HSE06 ΔSCF on r2SCAN+rVV10 geometries run on fluorinated monoclinic HfO2(-111), with 18.3 F per nm², C atom (bonded to 3 H and N; C-N 1.46 Å; one of 2 alike) of intact adsorbed Hf(NEtMe)4, coverage 0.76 per nm² (remark: its lab check passed, but had no case like this; the surface is metastable, as it has a lower form; a bond of the surface opens) finished: C 1s binding energy (referenced to the vacuum level of the adsorbate-free surface, calibrated to one measured line) = 291.22 eV